According to PBEsol, RbCdSbBr3Cl3 [P1, No. 1] (-1.6% axial strain in the [100] direction) has an E_strain of 0.331 meV per atom and an axial stress under uniaxial loading (tensile positive) of -0.195 GPa.

According to DD-RSH-CAM, rhombohedral BiAlO3 (shear strain of +6.75% between the [1-100] and [11-20] directions) has a theoretical direct gap Eg,dir of 4.336 eV.

According to r2SCAN, Ba2Al4Si3Sn [P-4m2, No. 115] has a density of states within about 0.2 eV of the Fermi energy of 0.344 states/eV per atom.

According to HSE06, CdIn2SiAs4 [I-42m, No. 121] has a heat of formation of -0.28 eV per atom.

According to BEEF-vdW, KAlSe2 [R-3m, No. 166] has a Debye temperature (elastic) of 293.4 K.

According to MACE-MPA-0 (machine-learned potential), MgRuSi2O6 [C2/m] has a heat of formation of -2.06 eV per atom.

According to vdW-DF, RbScSe2 [R-3m, No. 166] has a hole effective mass (harmonic mean over directions) of 0.431 m_0, a VRH shear modulus G of 25.16 GPa, a Young's modulus (Voigt–Reuss–Hill average) of 62.36 GPa, an elastic modulus C11 of 74.71 GPa and an elastic modulus C12 of 21.57 GPa.

According to LDA, InGaAlN3 [P3m1, No. 156] (under 2.5 GPa pressure) has a theoretical direct gap Eg,dir of 0.979 eV.

In the lab, Hf2AlC (P63/mmc) shows a density of 9.94 g/cm³ (theoretical density from lattice parameters). At the r2SCAN level, Hf2AlC [R-3m] shows a mass per unit volume of 9.943 g cm⁻³, an average nearest-neighbor distance of 2.446 Å, a length of lattice vector a of 3.263 Å, a c-axis length of 21.51 Å and an Al-site bond length averaged over the 12 nearest neighbours of 3.132 Å.

At the PET-OMat-S (machine-learned potential) level, K2TeBr4I2 [I4/m, No. 87] shows a heat of formation of -1.08 eV per atom.

According to optPBE-vdW, Sc4Zn3Ga [R-3m, No. 166] has a volume of 18.9 Å³ per atom.

According to HSE06, Ca4N2ClI [R-3m, No. 166] ((11-20)-plane biaxial strain: +2.4%) has a lowest optical phonon frequency at Γ (imaginary shown as negative) of 53.66 cm-1.